DFT results

With DFT-PBEsol, we obtain for the B_Si defect in ordered Ge0.5Si0.5O2 (Cmmm, No. 65) (substitution level 1/4) a unit cell dimension a of 6.108 Å, a b-axis lattice constant of 6.206 Å, a lattice constant c of 2.775 Å, an avg. dopant–NN distance (6 neighbors) of 1.973 Å and a per-atom volume change ΔV/V_0 of 1.671 %. With DFT (LDA), we obtain for WC-type TaC (P-6m2) a DOS near E_F (about ±0.4 eV) of 0.718 states/eV per atom and a highest Γ-point phonon frequency of the simulation cell of 552.3 cm⁻¹. With WC, we obtain for TiVSi4(010) (Amm2, No. 38) (5.1 Å slab) a DOS near E_F (about ±0.2 eV) of 0.720 states/eV per atom. Calculations on RuNiAl3(100) (I4mm, No. 107) (7.6 Å slab) with DFT-PBEsol yield a surface energy per unit area of 2.52 J m⁻². With DFT-PBE, we obtain for the (100) surface of Na2Au (I4/mcm) (11.1 Å film) a calculated band gap E_g of 0.00 eV. With r2SCAN+D3(BJ), we obtain for Ga4Te2SeS (Cm) a density ρ of 5.027 g/cm³, a mean nearest-neighbour distance of 2.472 Å, a unit cell dimension a of 16.48 Å, a b-axis lattice constant of 3.883 Å, a lattice constant c of 6.718 Å and a lattice parameter β (conventional cell) of 97.71 °. With SevenNet-0 (machine-learned potential), we obtain for NaLaHfZrO6 (Cm, No. 8) a highest Γ-point phonon frequency of the simulation cell of 762.8 cm⁻¹ and an energy of mixing ΔE_mix (reference states: NaLaZr2O6 and NaLaHf2O6, both in space group Imm2) of -0.397 meV/atom. Calculations on SrAl4 (I4/mmm, No. 139) with PBE+D3 (remark: doubtful: it includes the strain energy of another functional's geometry) yield an E_f of -0.25 eV per atom. With DFT-PBEsol, we obtain for the (100) surface of TaNb3S8 (Cmmm) (4.2 Å film) a mean nearest-neighbour distance of 2.379 Å, a height difference between the highest and lowest nuclei in the film of 3.439 Å and a minimum interatomic distance of 2.375 Å. With DFT-PBEsol, we obtain for the (110) surface of zinc-blende HfC (F-43m) (8.9 Å film) (remark: doubtful: it includes the strain energy of another functional's geometry) a surface energy per unit area of 2.12 J m⁻². Experimentally, HfC (phase not stated) has a mean surface energy of 1.825 J/m² (1773 K, multiphase equilibrium). With DFT-PBEsol, we obtain for B1 HfN(110) (12.8 Å slab) (remark: doubtful: it includes the strain energy of another functional's geometry) a surface energy per unit area of 3.04 J m⁻². Calculations on cubic ZrN(001) (13.8 Å slab) with DFT-PBEsol yield a work function φ of 2.45 eV. Measurements on ZrN (Fm-3m) find a work function of 3.9 eV.